| Compound | Symmetry | Case | Method | Result |
|---|---|---|---|---|
| indium suboxide | Pn3̄m | - | r²SCAN | near-Fermi-level density of states (DOS, window half-width ≈ 0.2 eV) 0.441 states/eV per atom |
| SnGeSi₄O₁₂ | C2 | -1% equibiaxial strain in (001) | revPBE+D3 | electron band mass 0.69 m_e |